Calculated properties

We ran DFT-r2SCAN on perovskite BiInO$_{3}$ in Pna2$_{1}$ and found that its lightest principal electron mass is 0.81 m_0, its heaviest principal electron mass is 2.21 m_0, its energy of the next band above the CBM at the same k-point, relative to the CBM is 0.14 eV, its minimum energy separation to the next conduction band for states near the CBM is 0.00 eV, its absolute CBM offset between spin channels is 0.00 eV and its lowest hole effective mass in any crystal direction is 2.28 m_0. When monoclinic Mg$_{2}$Be$_{6}$Te$_{3}$Se$_{5}$ in Pm is calculated with r2SCAN+rVV10, the lightest principal electron mass is 0.23 m_0, the heaviest principal electron mass is 0.82 m_0, the energy of the next band above the CBM at the same k-point, relative to the CBM is 0.29 eV, the minimum energy separation to the next conduction band for states near the CBM is 0.15 eV, the absolute CBM offset between spin channels is 0.00 eV and the lowest hole effective mass in any crystal direction is 0.38 m_0. We ran a calculation of effective masses (r2SCAN on HSE06's structure, without spin-orbit coupling) on triclinic Ag$_{4}$SnGe$_{3}$P$_{4}$H$_{12}$I$_{8}$Br$_{4}$ in P1 and found that its lightest principal electron mass is 0.21 m_0, its heaviest principal electron mass is 1.49 m_0, its m*$_{DOS}$,e is 0.67 m_0, its energy of the next band above the CBM at the same k-point, relative to the CBM is 0.28 eV, its minimum energy separation to the next conduction band for states near the CBM is 0.21 eV and its absolute CBM offset between spin channels is 0.00 eV. We ran DFT-r2SCAN on orthorhombic NdAlO$_{3}$ in Imma and found that its lightest principal electron mass is 0.43 m_0, its heaviest principal electron mass is 0.68 m_0, its energy of the next band above the CBM at the same k-point, relative to the CBM is 0.98 eV, its minimum energy separation to the next conduction band for states near the CBM is 0.89 eV, its absolute CBM offset between spin channels is 0.00 eV and its lowest hole effective mass in any crystal direction is 1.52 m_0.